Relaxed structures from a DFT study of these cases:
- C on Si's site with added H near the interface of nitrided SiO2 on the polar faces of 4H-SiC
- C on Si's site near the interface of nitrided SiO2 on the polar faces of 4H-SiC

They can include metastable forms and reference structures, such as a clean host or a free molecule. Learned potentials proposed many of the starting structures, and made any amorphous part.

A periodic cell (C84H4N13O62Si121, charge +1), relaxed in HSE06:
284
Lattice="11.0972 0 0 -0.4268 11.089 0 -0.4669 -0.38 26.8402" pbc="T T T"
C 7.974 0.718 0.569
C 2.014 2.079 0.737
C 3.27 7.308 0.715
C 0.188 7.965 0.695
C 10.113 2.958 0.824
C 6.321 6.53 0.772
C 1.197 5.077 0.892
N 8.361 8.805 0.923
N 5.391 9.583 0.901
N 10.529 10.99 0.931
N 4.989 1.393 0.96
N 7.073 3.623 1
N 4.174 4.3 1.009
N 9.229 5.842 1.035
N 2.434 10.268 0.976
Si 9.714 1.154 1.331
Si 5.01 7.869 1.303
Si 10.034 9.308 1.319
Si 7.09 10.026 1.278
Si 1.562 0.344 1.38
Si 6.664 1.919 1.374
Si 3.741 2.605 1.387
Si 0.748 3.35 1.446
Si 8.754 4.153 1.447
Si 8.03 7.094 1.424
Si 1.973 8.569 1.355
Si 4.124 10.773 1.387
Si 5.822 4.791 1.463
Si 2.926 5.534 1.45
Si -0.179 6.271 1.48
C 9.668 1.155 3.239
C 4.976 7.787 3.219
C 10.115 9.265 3.239
C 7.114 10.047 3.207
C 1.563 0.402 3.274
C 6.688 1.875 3.274
C 3.691 2.606 3.286
C 0.723 3.357 3.319
C 8.802 4.107 3.312
C 5.83 4.837 3.333
C 2.86 5.58 3.322
C -0.14 6.317 3.33
C 7.96 7.075 3.3
C 1.972 8.52 3.259
C 4.128 10.747 3.274
Si 6.263 0.155 3.893
Si 3.273 0.882 3.901
Si 0.285 1.625 3.903
Si 8.387 2.373 3.903
Si 5.394 3.1 3.931
Si 2.434 3.844 3.931
Si 10.513 4.595 3.913
Si 7.53 5.348 3.934
Si 4.562 6.079 3.921
Si 1.569 6.807 3.921
Si 9.67 7.566 3.917
Si 6.681 8.316 3.872
Si 3.695 9.019 3.877
Si 0.71 9.771 3.904
Si 8.823 10.508 3.86
C 6.267 0.148 5.795
C 3.291 0.872 5.795
C 0.292 1.638 5.807
C 8.39 2.372 5.799
C 5.379 3.092 5.844
C 2.418 3.842 5.827
C 10.493 4.623 5.778
C 7.516 5.345 5.816
C 4.555 6.074 5.807
C 1.566 6.812 5.814
C 9.666 7.579 5.805
C 6.677 8.3 5.781
C 3.7 9.012 5.786
C 0.727 9.789 5.828
C 8.825 10.505 5.766
Si 1.606 0.437 6.439
Si 9.677 1.131 6.396
Si 6.686 1.868 6.421
Si 0.669 3.401 6.364
Si 8.793 4.114 6.399
Si 5.812 4.83 6.434
Si 2.854 5.576 6.418
Si -0.159 6.344 6.403
Si 7.957 7.071 6.42
Si 4.982 7.79 6.421
Si 1.999 8.534 6.428
Si 10.11 9.298 6.424
Si 7.123 10.011 6.408
Si 4.144 10.726 6.413
Si 3.662 2.572 6.45
C 0.534 3.536 8.201
C 9.698 1.132 8.275
C 6.692 1.865 8.311
C 8.757 4.126 8.272
C 5.778 4.791 8.324
C 2.851 5.555 8.297
C -0.172 6.38 8.28
C 7.962 7.065 8.314
C 4.987 7.769 8.314
C 2.003 8.526 8.326
C 10.148 9.333 8.319
C 7.136 10.001 8.304
C 4.167 10.699 8.317
C 1.722 0.549 8.398
C 3.553 2.457 8.405
H 1.275 2.82 8.52
Si 10.01 2.887 8.84
Si 7.995 0.627 8.939
Si 7.091 3.601 8.937
Si 1.112 5.179 8.865
Si 9.244 5.83 8.925
Si 6.252 6.534 8.948
Si 8.426 8.795 8.944
Si -0.077 -0.033 8.978
Si 5.033 1.302 8.974
Si 4.075 4.289 8.991
Si 3.292 7.273 8.963
Si 0.283 8.063 8.954
Si 5.446 9.472 8.951
Si 2.496 10.202 8.993
C 2.432 1.697 9.077
C 2.159 1.965 10.53
C 10.1 2.823 10.68
C 1.179 5.097 10.717
C 8.01 0.621 10.829
C 5.034 1.335 10.844
C 7.148 3.585 10.825
C 9.28 5.795 10.821
C 6.286 6.531 10.838
C 8.431 8.773 10.832
C 5.436 9.464 10.848
C -0.091 -0.102 10.857
C 4.156 4.316 10.872
C 3.295 7.251 10.861
C 0.294 8.011 10.856
C 2.458 10.192 10.877
Si 0.772 3.3 11.022
Si 9.724 1.139 11.434
Si 6.733 1.86 11.448
Si 3.756 2.581 11.444
Si 8.882 4.056 11.418
Si 8.002 7.039 11.431
Si 1.616 0.349 11.49
Si 5.884 4.812 11.484
Si 2.851 5.528 11.49
Si -0.111 6.264 11.473
Si 5.001 7.733 11.499
Si 2.001 8.464 11.495
Si 10.131 9.267 11.482
Si 7.139 9.987 11.46
Si 4.172 10.697 11.483
C 0.818 3.246 12.758
C 9.752 1.154 13.322
C 6.713 1.867 13.308
C 3.714 2.577 13.339
C 8.937 4.026 13.322
C 8.02 7.04 13.29
C 7.131 9.992 13.34
C 5.931 4.811 13.388
C 2.843 5.477 13.413
C -0.101 6.221 13.412
C 4.989 7.699 13.412
C 1.988 8.454 13.37
C 10.133 9.292 13.382
C 4.165 10.685 13.358
C 1.626 0.389 13.461
Si 0.392 1.806 13.838
Si 2.245 3.703 13.831
Si -0.326 4.34 13.798
Si 8.437 2.342 13.918
Si 7.698 5.311 13.911
Si 9.7 7.556 13.949
Si 3.704 8.955 13.934
Si 8.824 10.537 13.945
Si 6.282 0.144 13.953
Si 3.364 0.862 13.996
Si 5.45 3.108 13.984
Si 6.722 8.243 13.969
Si 4.573 5.938 14.05
Si 1.585 6.702 14.083
Si 0.741 9.711 14.062
C 0.76 3.278 15.087
H 6.735 8.238 15.447
O 7.996 5.424 15.517
O 3.5 8.916 15.549
O 3.659 0.958 15.613
O 8.417 2.185 15.552
O 8.569 10.738 15.571
N 6.322 0.409 15.686
N 5.38 3.093 15.737
O 4.557 5.656 15.682
N 9.531 7.753 15.656
N 0.756 9.407 15.8
N 1.645 6.771 15.853
Si 7.944 0.755 16.191
H 0.717 3.275 16.173
Si 5.071 1.457 16.288
Si 2.144 8.412 16.286
Si 9.017 6.295 16.423
Si 5.024 4.484 16.73
O 10.388 5.42 16.686
Si -0.601 8.76 16.689
Si 0.628 6.237 17.181
O 6.136 5.173 17.693
O 8.236 6.753 17.728
O 0.046 7.667 17.707
O 7.933 0.876 17.765
O 3.934 3.918 17.827
O 2.595 8.402 17.81
O 9.804 9.684 17.816
O 4.913 1.513 17.898
Si 6.89 6.345 18.513
O 1.165 5.646 18.612
Si 3.996 2.574 18.748
O 5.977 7.672 18.682
O 0.271 0.656 18.829
O 2.515 1.97 18.93
Si 10.019 10.463 19.215
Si 7.627 0.37 19.262
Si 2.469 8.846 19.344
O 6.024 10.338 19.283
O 2.06 10.408 19.341
Si 1.721 0.731 19.554
Si 5.54 8.839 19.721
O 8.566 10.797 19.759
O 7.452 5.809 19.918
Si 0.686 6.371 20.03
O 3.951 8.775 19.965
O 7.423 1.708 20.135
O 10.148 6.201 20.121
O 1.431 7.832 20.076
O 4.602 2.776 20.221
O -0.374 9.823 20.565
Si 8.809 5.503 20.747
O 8.921 3.876 20.843
O 6.222 8.478 21.129
O 1.438 0.863 21.155
Si 7.911 2.701 21.329
O 1.193 5.672 21.404
Si 5.117 2.612 21.742
Si 0.211 10.695 21.828
O 6.537 3.383 21.869
O 5.432 1.079 22.175
O 8.562 6.098 22.22
O 7.617 10.427 22.166
O 8.628 1.846 22.506
Si 6.615 9.215 22.493
O 10.528 0.089 22.762
O 3.989 3.129 22.76
O 1.25 9.934 22.813
Si 8.971 0.345 23.006
Si 1.292 5.786 23.008
O 5.332 9.818 23.258
O 7.344 8.152 23.419
Si 5.284 0.237 23.547
O 1.834 4.374 23.54
Si 7.727 6.601 23.485
O 2.338 6.923 23.471
O 6.39 5.712 23.693
O -0.093 6.123 23.759
O 3.727 0.214 23.892
Si 3.185 3.671 24.039
Si 2.027 10.371 24.171
O 8.625 0.034 24.576
O 4.574 7.327 24.719
O 6.139 0.867 24.794
O 4.189 4.692 24.789
Si 5.284 5.874 24.846
O 8.634 6.545 24.803
Si 2.978 7.535 24.81
O 2.542 9.064 24.945
O 1.509 0.154 25.144
O 2.643 2.553 25.08
Si 10.118 6.064 25.108
O -0.058 2.184 25.239
O 8.266 2.379 25.376
Si 7.6 0.877 25.52
O 9.97 4.49 25.501
Si 1.421 1.674 25.692
Si 9.727 2.929 25.843
O -0.315 7.161 26.146
O 6.096 5.874 26.239
O 2.521 6.73 26.156
H 0.773 4.699 26.643

A periodic cell (C84H4N13O62Si121, net moment 1 μB), relaxed in HSE06:
284
Lattice="11.0972 0 0 -0.4268 11.089 0 -0.4669 -0.38 26.8402" pbc="T T T"
C 7.975 0.716 0.569
C 2.016 2.077 0.737
C 3.272 7.307 0.717
C 0.189 7.963 0.697
C 10.114 2.956 0.824
C 6.321 6.53 0.774
C 1.198 5.076 0.89
N 8.362 8.803 0.921
N 5.391 9.581 0.9
N 10.531 10.988 0.928
N 4.99 1.392 0.958
N 7.075 3.622 0.997
N 4.175 4.299 1.006
N 9.231 5.841 1.031
N 2.435 10.266 0.974
Si 9.716 1.151 1.336
Si 5.011 7.868 1.311
Si 10.034 9.306 1.324
Si 7.09 10.023 1.284
Si 1.563 0.341 1.388
Si 6.664 1.918 1.379
Si 3.744 2.604 1.394
Si 8.031 7.092 1.428
Si 1.974 8.568 1.36
Si 4.125 10.773 1.394
Si 0.75 3.349 1.45
Si 8.755 4.152 1.451
Si 5.823 4.789 1.467
Si 2.928 5.531 1.454
Si -0.178 6.269 1.484
C 9.669 1.153 3.238
C 4.977 7.786 3.221
C 10.117 9.262 3.237
C 7.116 10.046 3.207
C 1.564 0.4 3.275
C 6.69 1.874 3.272
C 3.692 2.605 3.286
C 0.725 3.355 3.316
C 8.805 4.106 3.312
C 5.832 4.836 3.332
C 2.862 5.579 3.32
C -0.139 6.315 3.33
C 7.961 7.074 3.299
C 1.973 8.518 3.258
C 4.128 10.747 3.276
Si 6.263 0.154 3.899
Si 3.273 0.883 3.915
Si 0.287 1.624 3.91
Si 8.389 2.371 3.908
Si 5.397 3.098 3.937
Si 2.435 3.842 3.939
Si 10.517 4.591 3.921
Si 7.532 5.346 3.939
Si 4.563 6.076 3.926
Si 1.571 6.805 3.926
Si 9.671 7.564 3.921
Si 6.682 8.315 3.877
Si 3.695 9.019 3.884
Si 0.712 9.769 3.911
Si 8.824 10.507 3.865
C 6.268 0.147 5.794
C 3.288 0.875 5.802
C 0.293 1.636 5.804
C 8.393 2.37 5.797
C 5.386 3.092 5.84
C 2.419 3.84 5.824
C 10.5 4.617 5.782
C 7.52 5.344 5.816
C 4.557 6.072 5.808
C 1.568 6.81 5.812
C 9.668 7.575 5.804
C 6.678 8.299 5.78
C 3.701 9.01 5.786
C 0.727 9.783 5.824
C 8.827 10.503 5.766
Si 9.68 1.132 6.403
Si 6.69 1.866 6.431
Si 0.677 3.393 6.382
Si 8.798 4.111 6.405
Si 5.816 4.827 6.438
Si 2.854 5.572 6.425
Si -0.156 6.339 6.409
Si 7.959 7.069 6.423
Si 4.982 7.79 6.425
Si 2 8.53 6.437
Si 10.113 9.295 6.428
Si 7.123 10.011 6.413
Si 4.142 10.728 6.423
Si 1.6 0.43 6.46
Si 3.669 2.578 6.473
C 0.553 3.516 8.217
C 9.697 1.13 8.276
C 6.706 1.857 8.314
C 8.762 4.123 8.273
C 5.784 4.791 8.322
C 2.853 5.555 8.298
C -0.169 6.375 8.281
C 7.964 7.063 8.314
C 4.989 7.768 8.314
C 2.012 8.512 8.329
C 10.148 9.327 8.318
C 7.138 9.999 8.304
C 4.169 10.698 8.314
C 1.717 0.493 8.386
C 3.609 2.463 8.394
H 1.303 2.791 8.543
Si 10.02 2.882 8.844
Si 7.998 0.63 8.936
Si 7.093 3.593 8.934
Si 1.117 5.168 8.869
Si 9.247 5.827 8.924
Si 6.252 6.531 8.945
Si 8.429 8.794 8.941
Si 5.44 9.476 8.948
Si -0.062 -0.029 8.96
Si 5.015 1.322 8.957
Si 4.071 4.272 8.974
Si 3.288 7.268 8.959
Si 0.291 8.061 8.951
Si 2.474 10.22 8.974
C 2.462 1.668 9.087
C 2.135 1.988 10.547
C 10.09 2.829 10.684
C 1.172 5.105 10.722
C -0.087 -0.096 10.85
C 8.008 0.622 10.828
C 5.029 1.336 10.84
C 7.143 3.586 10.824
C 9.277 5.797 10.82
C 6.283 6.53 10.837
C 8.431 8.774 10.831
C 5.435 9.465 10.847
C 4.149 4.311 10.866
C 3.293 7.252 10.861
C 0.292 8.016 10.855
C 2.455 10.196 10.873
Si 0.78 3.291 11.012
Si 9.725 1.142 11.425
Si 6.724 1.859 11.439
Si 3.737 2.569 11.438
Si 8.877 4.056 11.413
Si 8 7.04 11.425
Si 1.625 0.367 11.482
Si 5.873 4.808 11.474
Si 2.848 5.526 11.48
Si -0.111 6.267 11.466
Si 4.998 7.735 11.491
Si 2.001 8.473 11.487
Si 10.133 9.277 11.472
Si 7.137 9.989 11.453
Si 4.166 10.703 11.469
C 0.806 3.258 12.757
C 9.749 1.157 13.319
C 6.71 1.869 13.306
C 3.713 2.581 13.345
C 8.931 4.03 13.323
C 8.016 7.043 13.288
C 7.13 9.994 13.338
C 5.926 4.813 13.385
C 2.84 5.479 13.411
C -0.106 6.226 13.412
C 4.986 7.701 13.411
C 1.985 8.458 13.37
C 10.13 9.296 13.379
C 4.162 10.688 13.355
C 1.622 0.392 13.467
Si 0.39 1.813 13.833
Si 2.239 3.705 13.826
Si -0.33 4.342 13.796
Si 6.278 0.146 13.944
Si 8.434 2.344 13.911
Si 7.692 5.312 13.904
Si 9.697 7.56 13.941
Si 3.702 8.959 13.927
Si 8.823 10.541 13.937
Si 3.359 0.866 13.993
Si 5.444 3.109 13.977
Si 4.568 5.94 14.043
Si 6.719 8.246 13.962
Si 1.582 6.705 14.073
Si 0.738 9.72 14.055
C 0.754 3.283 15.089
H 6.734 8.239 15.442
O 8.415 2.187 15.55
O 7.987 5.428 15.516
O 3.5 8.917 15.548
O 3.658 0.958 15.616
O 8.569 10.737 15.569
N 6.321 0.408 15.684
N 5.383 3.093 15.738
O 4.557 5.658 15.682
N 9.53 7.753 15.654
N 0.751 9.41 15.801
N 1.641 6.774 15.853
Si 7.943 0.756 16.18
H 0.715 3.276 16.175
Si 5.071 1.457 16.282
Si 2.141 8.417 16.276
Si 9.014 6.296 16.415
Si 5.023 4.484 16.721
O 10.382 5.422 16.693
Si -0.603 8.759 16.684
Si 0.624 6.241 17.174
O 6.132 5.171 17.696
O 8.239 6.75 17.728
O 0.041 7.668 17.71
O 7.933 0.875 17.759
O 3.935 3.92 17.827
O 2.587 8.417 17.806
O 9.799 9.68 17.816
O 4.914 1.512 17.896
Si 6.891 6.342 18.506
O 1.162 5.649 18.61
Si 4 2.575 18.742
O 5.982 7.672 18.681
O 0.279 0.651 18.822
O 2.518 1.974 18.938
Si 10.02 10.463 19.209
Si 7.63 0.373 19.253
Si 2.47 8.849 19.34
O 6.03 10.337 19.288
O 2.07 10.413 19.364
Si 1.723 0.734 19.555
Si 5.543 8.838 19.717
O 8.999 -0.279 19.76
O 7.45 5.807 19.916
Si 0.684 6.375 20.024
O 3.953 8.769 19.959
O 7.423 1.711 20.13
O 10.146 6.205 20.122
O 1.433 7.835 20.076
O 4.606 2.777 20.218
O -0.375 9.825 20.563
Si 8.806 5.506 20.744
O 8.922 3.878 20.844
O 6.219 8.474 21.129
O 1.424 0.873 21.154
Si 7.911 2.7 21.326
O 1.188 5.676 21.401
Si 5.118 2.612 21.738
Si 0.207 10.697 21.826
O 6.538 3.382 21.87
O 5.435 1.079 22.173
O 8.558 6.101 22.217
O 7.616 10.422 22.163
O 8.629 1.842 22.5
Si 6.613 9.212 22.492
O 10.524 0.082 22.764
O 3.989 3.127 22.756
O 1.253 9.94 22.806
Si 8.968 0.341 23.006
Si 1.287 5.786 23.005
O 5.331 9.819 23.256
O 7.339 8.15 23.42
Si 5.286 0.239 23.547
O 1.835 4.374 23.529
Si 7.726 6.599 23.486
O 2.33 6.925 23.47
O 6.391 5.708 23.693
O -0.098 6.117 23.758
O 3.728 0.218 23.886
Si 3.183 3.669 24.036
Si 2.028 10.374 24.167
O 8.619 0.028 24.573
O 4.572 7.326 24.697
O 6.141 0.867 24.792
O 4.188 4.692 24.782
Si 5.282 5.874 24.844
O 8.635 6.544 24.801
Si 2.977 7.535 24.808
O 2.545 9.066 24.935
O 1.508 0.156 25.137
O 2.64 2.552 25.073
Si 10.118 6.061 25.112
O -0.057 2.183 25.238
O 8.269 2.373 25.371
Si 7.6 0.873 25.527
O 9.966 4.484 25.494
Si 1.421 1.673 25.698
Si 9.727 2.925 25.848
O -0.313 7.158 26.144
O 6.089 5.882 26.236
O 2.529 6.733 26.152
H 0.774 4.699 26.642

A periodic cell (C84H4N13O62Si121, charge -1), relaxed in HSE06:
284
Lattice="11.0972 0 0 -0.4268 11.089 0 -0.4669 -0.38 26.8402" pbc="T T T"
C 7.974 0.718 0.569
C 2.015 2.079 0.738
C 3.271 7.31 0.719
C 0.189 7.965 0.701
C 10.113 2.958 0.825
C 6.319 6.534 0.778
C 1.197 5.079 0.89
N 8.361 8.805 0.92
N 5.39 9.583 0.9
N 10.529 10.99 0.927
N 4.989 1.395 0.956
N 7.075 3.626 0.996
N 4.175 4.302 1.004
N 9.231 5.843 1.03
N 2.434 10.268 0.971
Si 9.715 1.152 1.343
Si 5.01 7.872 1.321
Si 10.033 9.308 1.331
Si 7.088 10.024 1.291
Si 1.562 0.343 1.396
Si 6.662 1.922 1.385
Si 3.744 2.607 1.402
Si 8.03 7.095 1.434
Si 1.974 8.571 1.365
Si 4.123 10.776 1.401
Si 0.749 3.353 1.454
Si 8.754 4.155 1.459
Si 5.822 4.792 1.472
Si 2.927 5.534 1.46
Si -0.178 6.272 1.492
C 9.666 1.156 3.237
C 4.976 7.789 3.223
C 10.115 9.264 3.238
C 7.114 10.049 3.208
C 1.562 0.403 3.276
C 6.689 1.877 3.27
C 3.691 2.608 3.287
C 0.724 3.358 3.313
C 8.805 4.108 3.316
C 5.832 4.839 3.333
C 2.861 5.583 3.32
C -0.139 6.316 3.334
C 7.96 7.076 3.301
C 1.972 8.521 3.256
C 4.125 10.751 3.278
Si 6.262 0.158 3.905
Si 3.27 0.888 3.926
Si 0.284 1.628 3.915
Si 8.386 2.373 3.916
Si 5.396 3.1 3.945
Si 2.433 3.846 3.944
Si 10.519 4.591 3.931
Si 7.531 5.347 3.946
Si 4.562 6.079 3.933
Si 1.572 6.81 3.935
Si 9.671 7.565 3.929
Si 6.681 8.317 3.884
Si 3.693 9.021 3.891
Si 0.711 9.771 3.919
Si 8.824 10.509 3.872
C 6.269 0.15 5.791
C 3.283 0.881 5.807
C 0.287 1.641 5.797
C 8.388 2.371 5.8
C 5.387 3.095 5.839
C 2.417 3.846 5.819
C 10.503 4.615 5.79
C 7.521 5.345 5.818
C 4.557 6.074 5.809
C 1.569 6.817 5.816
C 9.668 7.575 5.807
C 6.679 8.3 5.782
C 3.699 9.012 5.783
C 0.725 9.783 5.822
C 8.826 10.504 5.768
Si 9.678 1.135 6.41
Si 0.684 3.387 6.395
Si 8.799 4.109 6.413
Si 5.815 4.826 6.445
Si 2.852 5.575 6.433
Si -0.153 6.34 6.417
Si 7.96 7.07 6.429
Si 4.979 7.793 6.432
Si 10.115 9.296 6.434
Si 7.121 10.015 6.419
Si 4.142 10.73 6.428
Si 1.589 0.431 6.473
Si 6.683 1.866 6.452
Si 3.668 2.588 6.488
Si 2.002 8.54 6.46
C 0.583 3.489 8.234
C 9.685 1.128 8.279
C 6.688 1.847 8.327
C 8.767 4.12 8.277
C 5.789 4.793 8.324
C 2.856 5.568 8.302
C -0.164 6.372 8.285
C 7.966 7.062 8.316
C 4.992 7.766 8.316
C 2.023 8.536 8.343
C 10.146 9.322 8.319
C 7.14 9.997 8.307
C 4.184 10.686 8.294
C 1.68 0.481 8.362
C 3.623 2.495 8.376
H 1.337 2.759 8.555
Si 10.03 2.876 8.845
Si -0.059 -0.025 8.947
Si 7.985 0.637 8.934
Si 7.089 3.578 8.932
Si 1.125 5.16 8.87
Si 9.25 5.825 8.923
Si 6.252 6.529 8.945
Si 0.308 8.069 8.949
Si 8.431 8.795 8.94
Si 5.438 9.48 8.941
Si 4.927 1.317 8.969
Si 4.067 4.268 8.962
Si 3.281 7.284 8.957
Si 2.477 10.319 8.986
C 2.604 1.526 9.149
C 2.142 1.981 10.548
C 10.089 2.83 10.686
C 1.172 5.106 10.724
C -0.084 -0.092 10.847
C 8.008 0.622 10.83
C 7.142 3.587 10.825
C 9.278 5.798 10.821
C 6.284 6.531 10.838
C 8.432 8.775 10.832
C 5.434 9.467 10.846
C 5.029 1.339 10.852
C 4.146 4.308 10.864
C 3.293 7.255 10.864
C 0.293 8.018 10.857
C 2.453 10.198 10.885
Si 0.792 3.279 10.997
Si 9.726 1.141 11.418
Si 6.721 1.858 11.435
Si 3.731 2.561 11.442
Si 8.877 4.055 11.406
Si 8.001 7.041 11.421
Si 7.136 9.991 11.447
Si 1.634 0.375 11.485
Si 5.869 4.806 11.466
Si 2.849 5.526 11.472
Si -0.108 6.269 11.459
Si 4.998 7.738 11.486
Si 2.002 8.479 11.484
Si 10.137 9.282 11.465
Si 4.16 10.709 11.466
C 0.808 3.257 12.751
C 9.75 1.157 13.318
C 6.713 1.869 13.309
C 8.931 4.032 13.321
C 8.017 7.043 13.289
C 7.131 9.995 13.338
C 3.716 2.585 13.357
C 5.926 4.813 13.384
C 2.841 5.48 13.411
C -0.106 6.226 13.411
C 4.987 7.702 13.411
C 1.986 8.457 13.375
C 10.132 9.297 13.38
C 4.162 10.688 13.361
C 1.621 0.391 13.482
Si 0.391 1.814 13.83
Si 2.239 3.705 13.822
Si -0.327 4.341 13.786
Si 6.279 0.147 13.94
Si 8.437 2.345 13.906
Si 7.692 5.312 13.899
Si 9.7 7.559 13.934
Si 3.703 8.96 13.926
Si 8.825 10.543 13.931
Si 3.359 0.867 13.997
Si 5.445 3.109 13.974
Si 4.569 5.941 14.037
Si 6.719 8.247 13.958
Si 1.582 6.704 14.067
Si 0.739 9.722 14.055
C 0.751 3.289 15.086
H 6.737 8.24 15.439
O 7.984 5.427 15.516
O 3.662 0.957 15.625
O 8.42 2.19 15.55
O 3.504 8.911 15.552
O 8.573 10.737 15.57
N 6.325 0.407 15.687
N 5.391 3.094 15.742
O 4.559 5.66 15.682
N 9.534 7.749 15.654
N 0.752 9.408 15.807
N 1.638 6.77 15.855
Si 7.947 0.758 16.172
H 0.71 3.283 16.172
Si 5.077 1.458 16.279
Si 2.141 8.412 16.27
Si 9.012 6.294 16.409
Si 5.023 4.483 16.715
O 10.376 5.418 16.704
Si -0.6 8.753 16.682
Si 0.621 6.24 17.172
O 6.127 5.17 17.702
O 8.238 6.748 17.727
O 0.038 7.664 17.718
O 7.942 0.876 17.755
O 3.935 3.922 17.827
O 2.585 8.411 17.805
O 9.797 9.674 17.82
O 4.92 1.512 17.899
Si 6.891 6.342 18.5
O 1.16 5.648 18.613
Si 4.002 2.575 18.736
O 5.983 7.674 18.68
O 0.277 0.65 18.821
O 2.519 1.972 18.934
Si 7.632 0.376 19.245
Si 10.018 10.461 19.206
Si 2.469 8.847 19.334
O 6.032 10.339 19.285
O 2.068 10.412 19.363
Si 1.723 0.733 19.55
Si 5.542 8.841 19.713
O 8.999 -0.277 19.761
O 7.446 5.813 19.917
Si 0.682 6.378 20.02
O 3.953 8.773 19.957
O 7.421 1.712 20.126
O 10.142 6.21 20.125
O 1.434 7.836 20.079
O 4.6 2.776 20.217
O -0.377 9.827 20.564
Si 8.802 5.509 20.743
O 8.918 3.88 20.841
O 6.218 8.479 21.127
O 1.424 0.875 21.15
Si 7.908 2.701 21.321
O 1.182 5.68 21.401
Si 5.114 2.612 21.735
Si 0.206 10.702 21.823
O 6.535 3.384 21.865
O 5.436 1.081 22.172
O 8.555 6.1 22.218
O 7.618 10.422 22.163
O 8.624 1.844 22.496
Si 6.612 9.214 22.491
O 10.523 0.09 22.761
O 3.987 3.128 22.755
O 1.25 9.945 22.805
Si 8.966 0.344 23.008
Si 1.282 5.79 23.006
O 5.33 9.822 23.253
O 7.337 8.149 23.416
Si 5.287 0.243 23.548
O 1.835 4.378 23.525
Si 7.724 6.598 23.488
O 2.322 6.931 23.469
O 6.391 5.707 23.694
O -0.103 6.117 23.76
O 3.728 0.222 23.881
Si 3.181 3.671 24.036
Si 2.027 10.38 24.167
O 8.617 0.029 24.572
O 4.569 7.327 24.678
O 6.143 0.869 24.789
O 4.187 4.694 24.777
Si 5.28 5.878 24.845
O 8.634 6.548 24.8
Si 2.976 7.538 24.807
O 2.548 9.071 24.929
O 1.507 0.162 25.132
O 2.636 2.554 25.069
Si 10.116 6.062 25.119
O -0.058 2.186 25.238
O 8.271 2.372 25.367
Si 7.601 0.873 25.535
O 9.961 4.484 25.489
Si 1.419 1.677 25.705
Si 9.726 2.925 25.854
O -0.314 7.161 26.144
O 6.083 5.894 26.235
O 2.535 6.737 26.151
H 0.774 4.705 26.641
